Crystal, Space group, Case, Method, Result, measured
K5SCl3, P-62m, -, revPBE, calculated smallest direct gap 1.075 eV, -
MoAs2, C2/m, -, GGA-PBEsol, density of states within about 0.2 eV of the Fermi level 0.345 states/eV per atom, -
19H-SiC, -, "+1% biaxial strain in the (10-10) plane, other dimensions held", Tersoff (force field), "energy relative to the unstrained cell 3.680 meV/atom; mean in-plane stress, positive in tension 5.721 GPa", -
Ni3Au, Fm-3m, -, GGA-PBE, density of states within about 0.2 eV of the Fermi level 1.455 states/eV per atom; mean Fermi velocity 2.128 10⁵ m/s; spin polarisation near the Fermi level -69.41 %; largest spin moment on one atom 0.612 μB, -
In2O, Pn-3m, -, GGA-PBE, density 6.012 g/cm³; mean distance to the nearest neighbour 2.225 Å; lattice constant a 5.139 Å; mean distance from the In site to its 2 nearest neighbours 2.225 Å, In2O (phase not stated): density = 6.99 g/cm³
ReMoTe4, -, two-dimensional structure, rev-vdW-DF2, work function 4.42 eV, -
ordered W0.5Mo0.5SSe, -, "two-dimensional structure, +1.5% biaxial strain in its plane", optB86b-vdW, ionization energy 5.68 eV, -
Li2NbOsO6, R-3, -, GGA-PBEsol, net moment 0.18 μB/atom, -